Calculated properties

rhombohedral ScTi₂CrO₆ in R3, #146 | MS0 (remark: doubtful: it includes the strain energy of another functional's geometry) | energy of formation -3.08 eV/atom
tetragonal ScAgCu₂F₈ in I4̄, #82, +3.6% (001) biaxial strain, out-of-plane dimension fixed | PBEsol | net moment 0.17 μB/atom
orthorhombic fluorine in Cmce, #64 | LDA | theoretical band gap 2.95 eV
HfZr2TiTe8 in P2/m, at 8 GPa | rVV10 | density of states within about 0.4 eV of the Fermi level 0.394 states/eV per atom
C7H9NO2S in P1, -0.75% biaxial strain in the (100) plane | r²SCAN+D3(BJ) | theoretical band gap 4.32 eV
rhombohedral Mn₃WO₆ in R3̄, #148, -1.5% [112̄0] uniaxial strain | LDA (remark: not the ground state) | net moment 1.50 μB/atom
CoPd5Si3 in I-4m2 | PBEsol | elastic constant C33 297.4 GPa | elastic constant C44 45.87 GPa | Poisson's ratio (Hill average) 0.359 | longitudinal speed of sound in a polycrystal 5.538 km/s | transverse speed of sound in a polycrystal 2.600 km/s | elastic Debye temperature 357.6 K
CsNaOsO4 in I-4 | PBEsol (remark: doubtful) | mean electronic relative permittivity 2.659 | long-wavelength refractive index (mean over directions) 1.631
hcp nickel in P6₃/mmc, #194 | LAK | net moment 0.74 μB/atom; vs experiment: Ni (fcc, Fm-3m): saturation moment per atom 0.61 μB (0 K)
alpha-antimony telluride, applied [11̄00]–[0001] shear of +2.25% | r²SCAN+rVV10 | theoretical band gap 0.23 eV; vs experiment: unstrained Sb2Te3 (R-3m): band gap 0.3 eV (300 K)
rhombohedral Fe₈Al₃ in R3̄m, #166, FM state | MS2 | theoretical band gap 0.00 eV
Mg2Co2Pb in P4/mbm | PBEsol | density 7.332 g/cm³ | mean distance to the nearest neighbour 2.508 Å | lattice constant a 6.406 Å | lattice constant c 4.124 Å | mean distance from the Pb site to its 4 nearest neighbours 2.539 Å
orthorhombic La₂NiSn in Pnma, #62 | LDA | theoretical band gap 0.00 eV
rhombohedral Ti₄SiC₅ in R3m, #160 | optB88-vdW | density of states within about 0.2 eV of the Fermi level 0.604 states/eV per atom
tetragonal Rb₂CaF₂I₂ in I4/mmm, #139 | PBEsol | elastic constant C13 5.88 GPa | elastic constant C33 26.82 GPa | elastic constant C44 8.09 GPa | Poisson's ratio (Hill average) 0.237 | longitudinal speed of sound in a polycrystal 3.006 km/s | transverse speed of sound in a polycrystal 1.764 km/s
Ba3SrTi4O10 in I4/mmm | rMS-RPBEl (remark: doubtful: it includes the strain energy of another functional's geometry) | energy of formation -2.73 eV/atom
Cs4CrGeBr12 in R-3m | MACE-MPA-0 (machine-learned potential) | lowest optical phonon at the zone centre (negative if imaginary) 20.70 cm⁻¹
tetragonal FeAl₄ in I4/m, #87 | PBEsol | density 3.939 g/cm³ | mean distance to the nearest neighbour 2.625 Å | lattice constant a 6.137 Å | lattice constant c 3.666 Å | mean distance from the Fe site to its 12 nearest neighbours 2.677 Å
Zr3Fe2Au in P4/mmm | PET-OMat-S (machine-learned potential) (remark: without LO-TO splitting) | top optical phonon 222 cm-1
Magnéli phase Ti₉O₁₇, -2% (010) biaxial strain | BEEF-vdW | density of states within about 0.4 eV of the Fermi level 0.508 states/eV per atom
rhombohedral Ga₄B₃P₇ in R3, #146, cell parameters taken from Ga₄B₃As₇ | HSE06 | theoretical smallest direct gap 2.891 eV
rhombohedral BiAlO₃ in R3m, #160 | PBEsol | onset of strong absorption (10 per μm) 3.357 eV | reflectance at 589 nm 21.07 % | refractive index at 589 nm 2.697 | extinction coefficient at 589 nm 0.000 | refractive index at 193 nm 2.242 | extinction coefficient at 193 nm 1.984
orthorhombic Eu₂Ag₁₁Cu in Pmc2₁, #26 | PBE+U | energy of formation -0.11 eV/atom
In4Al2N3As3 in P3m1, at 1.5 GPa | r2SCAN | lattice constant a 3.765 Å | lattice constant c 18.89 Å | density 5.585 g/cm³ | mean distance to the nearest neighbour 2.208 Å | shortest distance from N to its first shell of neighbours 1.838 Å | longest distance from N to its first shell of neighbours 2.252 Å
tetragonal tungsten trioxide in P4/nmm, #129, applied [001]–[100] shear of +0.75% | N12-SX | theoretical smallest direct gap 1.998 eV | energy relative to the unstrained cell 0.162 meV/atom | shear stress 0.492 GPa; vs experiment: unstrained WO3 (P21/c): smallest direct gap 3.5 eV (direct optical gap, photoelectrochemical)
rhombohedral LaCsSeTe in R3m, #160 | r2SCAN | elastic Debye temperature 176.9 K
trigonal Sr₃Ag₂Zn₂As₄ in P3̄m1, #164 | PET-MAD-S 1.6 (machine-learned potential) | volume 24.0 Å³/atom
monoclinic Sn₆H₁₈F₂N₂Pd in C2/m, #12 | rVV10 | mean electron mass 0.79 m_e
monoclinic Zr₄Ag in C2/m, #12 | PET-OMAD-S (machine-learned potential) | bulk modulus 94 GPa
NaCaIrH6 in P4/nmm, +0.8% biaxial strain in the (001) plane | BLYP | theoretical band gap 3.45 eV
monoclinic BaSr₃La₂O₆ in C2, #5 | SevenNet-l3i5 (machine-learned potential) | volume 18.1 Å³/atom
Ca2ZrO2Se2 in I4/mmm | mBJ | mean electron mass 0.80 m_e